Task: estimate the transition-state theory on r2SCAN+rVV10 (no better than guessing on published processes) result for the initial uptake of bis(ethylcyclopentadienyl)ruthenium after the inhibitor trimethoxy(propyl)silane (100 Pa; a full layer wherever it stays) on TiN(100) (bare) vs. a-Si3N4 (NH2: 4.3 nm⁻², NH: 4.3 nm⁻²) (precursor at 10 Pa) (remark: this method missed its lab check on sticking probabilities; first steps on ideal surfaces, not a film's selectivity; one patch of a glass that a learned potential made; the limits are for a further step that takes 1 s or no time; the slab has a lower form; this approach missed its lab check on selectivity).
Answer: log₁₀ of uptake rate on TiN(100) over Si3N4 (lower limit, 250 °C) 13.5, log₁₀ of uptake rate on TiN(100) over Si3N4 (lower limit, 350 °C) 11.4, upper limit of lg(R_TiN(100)/R_Si3N4) at T = 250 °C 17.7 and upper limit of lg(R_TiN(100)/R_Si3N4) at T = 350 °C 15.0